Simulation summary

LDA gives RuWO4 (I41md) (remark: doubtful: the cell and its end members may not have kept one structure) an alloy formation enthalpy from the P42/mnm parent compounds RuO2 and WO2 of -115.8 meV atom⁻¹.